Computed values

rev-vdW-DF2//r²SCAN+rVV10 run on NiCl2(10-14) with one added NiCl2 unit, reaction Ni* + 2 Cl* + CH3OH(g) → NiCl(OCH3)(g) + HCl(g) at the added Ni atom (originally bonded to 4 Cl), 1.44 nm² cell (remark: r2SCAN+rVV10 missed its lab check on which materials etch; its electronic state is in doubt) finished: net reaction energy per atom removed = 1.47 eV
harmonic transition-state theory on RPBE//rev-vdW-DF2 run on CHNH(a) → HCN(a) + H(a) on the Al-terminated (10-11) face of Ni2Al3 finished: log10(k_f/s⁻¹) at 200 °C = -4.5, log10(k_f/s⁻¹) at 300 °C = -1.3, log10(k_f/s⁻¹) at 400 °C = 0.9, common logarithm of the rate constant of the back reaction in s⁻¹ per site, at 300 °C and unit coverages = -1.0
ωB97M-V/SMD//B3LYP-D4 run on In–Sb bond cleavage in InCl2(H2O)-SbH2 (a cluster model of InSb) by HBr in aqueous solution, 3 extra explicit H2O, [etchant] = 1 M (pre-associated), not the lowest path found, metal first coordinates the incoming group (remark: this method missed its lab check; the metal has fewer neighbors than in many solids, so may react far more easily than its film; the metal may hold too few waters; ωB97M-V's barriers on metals are below measured ones) finished: effective activation Gibbs energy at 25 °C (maximum rise above the lowest preceding minimum, reactants included) = 87.3 kJ mol⁻¹
r2SCAN meta-GGA run on one F atom replacing one O atom in a-InGaZnO4 at a reduced density of 5.53 g/cm³, fourfold O site in the pristine host, with Ga at 1.90 Å, Zn at 2.02 and 2.12 Å, and In at 2.11 Å (remark: a learned potential made the glass; not checked against measurements; one site in one model; one of its charges may have a lower form; in a larger cell the conduction band may take its electrons; the ion has left its site, so it's more like an interstitial near a neutral vacancy; it settled at another place or with other bonds; includes a lasting rearrangement of the glass) finished: transition level ε(+1/-1) measured down from the CBM = -0.79 eV
BEEF-vdW on rescaled rev-vdW-DF2 geometries run on substitutional Sc (Si site, 1.4 Å deep) in Si-terminated RhSi(011) (MnP prototype), indexed with b < a < c (remark: the same calculation in rev-vdW-DF2 missed its lab check on pure metals) finished: reaction energy ΔE for host + Sc(s) → Sc-substituted host + Si(s) = 0.87 eV, solute segregation energy (zero at the corresponding site 4.2 Å deep, negative where this site is more stable) = -0.06 eV
rev-vdW-DF2 run on Al(111) with no preadsorbed species, band of the Mo-F stretch of F bonded to Mo (mixed with the Al-F stretch of F bonded to Al and Mo; one mode per cell) at the reacting site after the step MoF6 → MoF5* + F*, 1.1 nm² supercell (remark: such values missed their lab check in r2SCAN+rVV10; the product may have lower forms) finished: band position (harmonic approximation) = 611 cm⁻¹
PBEsol ΔSCF on r²SCAN+rVV10 geometries run on bare (110)-oriented molybdenum surface, C atom (bonded to H and 2 C, and to Mo of the surface; C-C 1.48 to 1.50 Å, C-surface Mo 2.15 Å) of intact adsorbed Mo(C6H6)2, surface coverage 0.89 nm⁻² (remark: its lab check passed, but had no case like this; partly dissociated, with a bond stretched by over 18%) finished: C 1s core-level binding energy (CLBE, Fermi-level reference, aligned to one measured peak) = 283.70 eV
DFT (PBEsol) run on α-cristobalite SiO2(101) with 4.9 single silanols per nm², band of the O-H stretch of weakly hydrogen-bonded OH bonded to Si (the higher in wavenumber of 2 such; 4 modes per cell), 1.6 nm² cell (remark: not checked against measurements; rough, from few k-points) finished: per-cell infrared absorption intensity summed over x and y in the surface plane = 1500 km/mol
r2SCAN meta-GGA run on polar orthorhombic (Pca21) ZrO2 with Ca on 6.25% of the cation sites and compensating vacancies on 3.12% of the O sites, (001) film at 0% biaxial strain, one quasi-random Zr30Ca2O62 cell, uniform polarization reversal with oxygen crossing the cation planes, through Pbcm (remark: the same calculation in r2SCAN+rVV10 missed its lab check; the polar phase is strongly distorted; real films switch at far lower fields) finished: forward intrinsic coercive field (maximum-slope estimate from the switching path) = 16.3 MV/cm, intrinsic coercive field from the maximum slope of the switching path, backward = 19.9 MV/cm
r²SCAN molecular dynamics run on AlN(0001), with NH2 on three in four of the top Al atoms and NH3 on the rest, one impact of a neutral 25 eV Ar atom, incident along the normal, aimed at a point 0.1 Å from the highest Al atom, on a line that passes 0.75 Å from H 0.6 Å above the top and 0.90 Å from H 0.5 Å above the top, slab at 0 K, at the moment of the greatest force on the projectile (remark: one trajectory, not a mean) finished: instantaneous force on the projectile = 21.5 eV/Å, projectile–N nearest-neighbor distance = 1.76 Å, projectile depth coordinate measured from the host's highest atom (positive into the solid) = -1.47 Å
r2SCAN meta-GGA run on N diffusion along the Ir(111)/O-terminated α-quartz SiO2(0001) coincidence interface, 13:4 lattice match, 13.9° rotation, strains of -0.4% and -0.4% in SiO2 (remark: this method missed its lab check; an idealized interface; some host atoms leave their sites in the lowest form) finished: energy change on segregation from the lowest-energy site in bulk Ir (negative if energetically favourable) = -2.13 eV
DD-r²SCAN run on 4H-SiC (P63mc), Cl on C's site next to Sc on Si's site, in its lowest form at each charge (remark: not checked against measurements) finished: P_min (q = +1, E_F at VBM), lowest principal value of the elastic dipole tensor P_ij (P > 0 for expansion) = 12.2 eV, middle eigenvalue of the elastic dipole tensor, charge state +1, E_F at the valence band maximum (positive for lattice expansion) = 36.6 eV, largest elastic dipole eigenvalue at charge +1, Fermi energy at the valence-band maximum (positive if the lattice expands) = 38.2 eV
r2SCAN meta-GGA run on Al3Hf (I4/mmm), free-standing 1.49 nm diameter [100] nanowire, D022 structure, 40 atoms per repeat, as Al30Hf10, 300 K, current along the wire (remark: not checked against measurements; partly reconstructed from the ideal cut; magnetic here, unlike the bulk, perhaps spuriously; functionals differ widely on its moments) finished: conductance in the ballistic limit (Fermi energy shifted by -0.2 eV) = 6.79 G₀, conductance in the ballistic limit (Fermi energy shifted by -0.1 eV) = 5.82 G₀, conductance in the ballistic limit (Fermi energy shifted by +0.1 eV) = 6.31 G₀, conductance in the ballistic limit (Fermi energy shifted by +0.2 eV) = 6.36 G₀
r2SCAN meta-GGA run on ZrC (Fm-3m), solute Li atoms, chemical potentials bounded by the elemental phases or spontaneous vacancy formation, competing compounds not considered (remark: not checked against measurements) finished: equilibrium activation energy for diffusion by the interstitial mechanism, relative to its most stable site (Zr-rich limit) = 1.45 eV, equilibrium activation energy for diffusion by the interstitial mechanism, relative to its most stable site (C-rich limit) = 1.45 eV
r2SCAN meta-GGA run on 4H-SiC:Mg (P63mc, [Mg] = 3.0×10²¹ cm⁻³, 6.25% of C sites), periodic array of neutral dopants, site beside 4 Si (quasi-cubic), at the undoped r2SCAN lattice, site symmetry 1, no spin-orbit coupling (remark: not checked against measurements; the structure may be peculiar to so small a cell; another form is close in energy, and other methods may prefer it) finished: relative valence-band velocity after folding correction, at a hole filling of one per dopant = 0.76, retained unfolding weight (valence band, at the level for 1 hole per dopant) = 61 %, Mg character of the VB at the one-hole-per-dopant Fermi level = 0.1 %, undoped valence-band weight on the to-be-substituted atom at E_F for a hole density equal to the dopant density = 4.4 %
r2SCAN meta-GGA run on As vacancy with added O near the interface of Al2O3 on In0.5Ga0.5As(001) terminated by arsenic, depth 1.1 Å in the In0.5Ga0.5As, upper As-terminated (001) face against Al2O3, interface 1 (remark: one site in one model; one charge is only metastable; includes a wider rearrangement of the stack; the same calculation in HSE06 missed its lab check) finished: E(+1/-1) − E_V, with E_V of In0.5Ga0.5As = 0.20 eV, E(0/-1) − E_V, with E_V of In0.5Ga0.5As = -0.35 eV
r²SCAN+rVV10 run on shorted metal-ferroelectric-metal structure of Pca2_1 Hf0.5Zr0.5O2(001) with N-terminated TiN(111) as top and bottom electrodes, 8 cation planes thick, ordered alloy, rock-salt TiN strained to fit the film, abrupt single-domain model, polarization counted from cubic fluorite, with 1 O removed for each outermost cation at its top interface, polarized away from the top interface (remark: not checked against measurements) finished: out-of-plane zero-field polarization of the structure at the film center, relative to cubic fluorite = 73.1 μC/cm2, dielectric displacement at the film centre = 78.9 μC/cm2, relative change in out-of-plane lattice spacing from bulk to film center at the same in-plane lattice = -1.0 %, average out-of-plane polar displacement of cations relative to anions in the bulk = 0.29 Å
PBEsol + Landauer transport run on Mo substituting for Ti at the (131) twin boundary in C54 TiSi2, 1.37 nm⁻² solute, setting a < b < c (remark: the same calculation in r2SCAN missed its lab check on pure metals' clean boundaries; the solute hardly binds there; the solute's site lies off the boundary plane; may not be converged) finished: excess specific resistance relative to the clean boundary = 0.31 fΩ m², specific resistance = 2.23 fΩ m², mean electron reflectivity = 58.2 %, Landauer–Büttiker conductance per unit area = 0.2606 ×10¹⁵ S/m²
rev-vdW-DF2 run on the reaction CF3C(O)O* → CF2C(O)O* + F* on Ir(111) precovered with 5.8 O per nm², 1.03 nm² cell finished: d_TS(C-F), breaking bond = 2.06 Å, magnitude of the imaginary vibrational wavenumber at the saddle point, slab kept rigid = 271 cm⁻¹, net adsorbate charge at the transition state from Bader analysis = -0.78 e, zero-point energy correction to the forward activation energy = -0.09 eV
r²SCAN+rVV10 run on hydroxylated (001) surface of monoclinic ZrO2 with 7.5 bridging OH groups per nm², band of the bend of OH bonded to two Zr (mixed with the symmetric Zr-O stretch of OH bonded to two Zr; antisymmetric Zr-O stretch of OH bonded to two Zr; the 4th highest in wavenumber of 4 such; one mode per cell) at the reacting site before the step O-H* + SiMe3(NMe2) → O-SiMe3* + HNMe2, 1.1 nm² supercell (remark: not checked against measurements; less sure, as it couples to atoms that were held) finished: infrared band strength per cell for out-of-plane polarisation = 3.7 km/mol
r²SCAN + one-dimensional multiphonon theory with HSE06 coupling run on wurtzite GaN, substitutional zinc on the gallium site next to a nitrogen vacancy, spin-polarized, total moment 1 μB at charge state +1 and 0 μB at charge state 0 (remark: one charge is never the lowest (negative U); such values missed their lab check badly, and real capture can be far faster) finished: σ_p (direct multiphonon, 300 K, q = 0) = 8.1e-17 cm²
r2SCAN meta-GGA run on amorphous indium zinc oxide with an atomic In:Zn ratio of 5:1, O atom (bonded to 4 In; 3.43 Å from the defect) at an O vacancy holding one H (charge +1; as H on metal; the missing O was bonded to 3 In; nearest metals In at 1.9 Å, In at 2.0 Å, In at 2.1 Å, In at 3.6 Å and In at 3.7 Å) (remark: not checked against measurements; a learned potential made the glass; without the cell's charged background, about 0.2 eV higher per unit of positive charge; with the core hole its sign may differ) finished: initial-state ΔBE(O 1s) vs. the O mean in the defect-free film = 0.40 eV, initial-state O 1s core-level binding energy shift relative to the same atom in the defect-free structure = 0.01 eV
ωB97M-V/SMD//B3LYP-D4 run on the third transition state in the aqueous cleavage of the Si-O bond of SiF3-OGa(OH)2(H2O) (a cluster model of a silicate of Ga) by HF2⁻, 3 further explicit waters, etchant at 1 mol/L, associative path; at this point: Si-F forms and H transfer finished: Wiberg bond index (WBI) for the Si-O bond to the departing group = 0.57, IAO net charge q(Si) of the central atom = 2.06 e, intrinsic atomic orbital (IAO) charge of the departing oxygen = -0.84 e, Si-F Wiberg bond order (forming bond) = 0.06
TASK on r²SCAN geometries run on Zn2SnO4 (P4122) with 6.25% of the Sn atoms replaced by Mo (7.7×10²⁰ cm⁻³), periodic neutral impurities, r2SCAN lattice of the undoped host, spin-orbit coupling neglected (remark: not checked against measurements) finished: atom-projected weight of Mo at the conduction band edge E_C = 2.0 %, conduction band edge spin splitting (minority minus majority) = 0.006 eV